With r²SCAN + T-matrix and Boltzmann transport, we obtain for the Mn interstitial in zinc-blende silicon carbide (+1 charge state, excluding phonon scattering by free carriers) (remark: this method missed its lab check on dopants that give free carriers; the defect's scattering is probably a little low; may not be converged in the phonon mesh) a n_defect for a 10% reduction in κL at 300 K of 7.1e+18 per cm³ and a n_defect for a 50% reduction in κL at 300 K of 1.1e+20 per cm³.
Calculations on the B interstitial in zinc-blende gallium phosphide (+1 charge state, excluding phonon scattering by free carriers) with HSE06 (partly with r²SCAN force constants) + T-matrix and Boltzmann transport (remark: the same calculation in r2SCAN missed its lab check on dopants that give free carriers; the defect's scattering is probably a little low; from a small supercell, whose images affect the defect strongly) yield a n_defect for a 10% reduction in κL at 300 K of 8.2e+17 per cm³ and a n_defect for a 50% reduction in κL at 300 K of 1.6e+19 per cm³.
Calculations on the Ni interstitial in B3 aluminum phosphide (uncharged) with HSE06 (partly with r²SCAN force constants) + T-matrix and Boltzmann transport (remark: the same calculation in r2SCAN missed its lab check; rough, as an atom is too loosely held to be harmonic) yield a n_defect for a 10% reduction in κL at 300 K of 1.1e+19 per cm³ and a n_defect for a 50% reduction in κL at 300 K of 1.8e+20 per cm³.
Calculations on an In atom occupying a Zn lattice site in cubic zinc selenide (+1 charge state, excluding phonon scattering by free carriers) with HSE06 (partly with r²SCAN force constants) + T-matrix and Boltzmann transport (remark: the same calculation in r2SCAN missed its lab check on dopants that give free carriers; the defect's scattering is probably a little low) yield a n_defect for a 10% reduction in κL at 300 K of 7.4e+19 per cm³.
With PBEsol (partly with r²SCAN force constants) + T-matrix and Boltzmann transport, we obtain for a K atom occupying an In lattice site in zinc-blende indium phosphide (off-centre K configuration with q = -2, phonon–electron scattering omitted) (remark: the same calculation in r2SCAN missed its lab check on dopants that give free carriers; the defect's scattering is probably a little low) a n_defect for a 10% reduction in κL at 300 K of 6.6e+17 per cm³ and a n_defect for a 50% reduction in κL at 300 K of 1.4e+19 per cm³.
With PBEsol (partly with r²SCAN force constants) + T-matrix and Boltzmann transport, we obtain for a H atom occupying a Sb lattice site in zinc-blende gallium antimonide (space group F4̄3m, cubic) (charge-neutral defect, H relaxed from the lattice site to an interstitial-like position next to a vacancy) (remark: the same calculation in r2SCAN missed its lab check; from a small supercell, whose images affect the defect strongly; the host's gap nearly or wholly closes in this functional; rough, as an atom is too loosely held to be harmonic) a n_defect for a 10% reduction in κL at 300 K of 7.7e+17 per cm³ and a n_defect for a 50% reduction in κL at 300 K of 1.5e+19 per cm³.
With PBEsol (partly with r²SCAN force constants) + T-matrix and Boltzmann transport, we obtain for a Ni atom occupying an Al lattice site in wurtzite aluminum nitride (q = -2, S = 1/2, no electron-phonon scattering, orientational average) (remark: the same calculation in r2SCAN missed its lab check on dopants that give free carriers; the defect's scattering is probably a little low; leaves out scattering by the defect's spin or reorientation; sensitive to a small gap between the defect's levels) a n_defect for a 10% reduction in κL at 300 K of 3e+18 per cm³ and a n_defect for a 50% reduction in κL at 300 K of 4.7e+19 per cm³.
Calculations on a substitutional Ir dopant in diamond (carbon) (-1 charge state, excluding phonon scattering by free carriers) with PBEsol (partly with r²SCAN force constants) + T-matrix and Boltzmann transport (remark: the same calculation in r2SCAN missed its lab check on dopants that give free carriers; from a small supercell, whose images affect the defect strongly; the force constants are rough) yield a n_defect for a 10% reduction in κL at 300 K of 8.4e+17 per cm³ and a n_defect for a 50% reduction in κL at 300 K of 1.2e+19 per cm³.